According to r2SCAN+rVV10, Cu₂IO₆ in #15 has a computed band gap of 0.37 eV.